Calculations on a (110)-oriented surface of Ti$_3$Ru$_2$Pt in P4/mmm (film thickness 4.4 Å) with DFT-HSE06 (remark: doubtful: it includes the strain energy of another functional's geometry) yield a surface energy of 2.07 J/m².

Calculations on a (010)-oriented surface of TiTaW$_2$ in Imm2 (film thickness 4.5 Å) with r2SCAN+rVV10 (remark: doubtful: it includes the strain energy of another functional's geometry) yield a surface energy of 3.08 J/m².

With r2SCAN+rVV10, we obtain for a (001)-oriented surface of MnFeB$_3$ in Cmcm (film thickness 5.9 Å) (remark: doubtful: it includes the strain energy of another functional's geometry) a surface energy of 2.92 J/m².

Calculations on a (010)-oriented surface of ordered Mg$_{0.5}$Hg$_{0.5}$S in Cm (film thickness 10.3 Å) with DFT-r2SCAN yield a surface energy of 0.45 J/m².

With vdW-DF, we obtain for a (11-20)-oriented surface of Zr$_2$PbC in P6$_3$/mmc (film thickness 8.4 Å) (remark: doubtful: it includes the strain energy of another functional's geometry) a surface energy of 1.70 J/m².

With DFT-PBEsol, we obtain for a (10-10)-oriented surface of Nb$_2$PdAl$_3$ in P6$_3$/mmc (film thickness 13.5 Å) a surface energy of 2.21 J/m².

Calculations on a (100)-oriented surface of LuCuAs$_2$ in P4/nmm (film thickness 5.7 Å) with HSE03 (remark: doubtful: it includes the strain energy of another functional's geometry) yield a surface energy of 1.37 J/m².

With AM05, we obtain for a (11-20)-oriented surface of Rb$_3$K$_2$AgSb$_2$ in R-3m (film thickness 9.1 Å) (remark: doubtful: it includes the strain energy of another functional's geometry) a surface energy of 0.36 J/m².

Calculations on a (100)-oriented surface of LaPtAuSi$_2$ in P4/nmm (film thickness 12.9 Å) with PET-OMat-S (machine-learned potential) yield a surface energy of 1.14 J/m².

With BEEF-vdW, we obtain for a (100)-oriented surface of Ag$_5$F$_4$Br in I4/m (film thickness 11.7 Å) (remark: doubtful: it includes the strain energy of another functional's geometry) a surface energy of 0.28 J/m².

With WC, we obtain for a (010)-oriented surface of Ca$_2$ZnNAs in P2$_1$/m (film thickness 7.6 Å) (remark: doubtful: it includes the strain energy of another functional's geometry) a surface energy of 1.18 J/m².

With DFT-PBEsol, we obtain for the (10-10) surface of V2GaC in P63/mmc (10.0 Å film) a surface energy of 3.24 J/m².

With DFT-PBEsol, we obtain for a (100)-oriented surface of Ni$_3$Cu$_4$ in C2/m (film thickness 8.2 Å) a surface energy of 2.11 J/m².

With SCAN+rVV10, we obtain for a (001)-oriented surface of Ba$_4$Ga in I4/m (film thickness 12.5 Å) (remark: doubtful: it includes the strain energy of another functional's geometry) a surface energy of 0.58 J/m².

With MEAM (force field), we obtain for a (0001)-oriented surface of manganese (Mn) in R-3m (film thickness 9.9 Å) a surface energy of 1.34 J/m².

With DFT-HSE06, we obtain for a (11-20)-oriented surface of PdNiIn$_2$Bi in P3m1 (film thickness 8.9 Å) (remark: doubtful: it includes the strain energy of another functional's geometry) a surface energy of 0.68 J/m².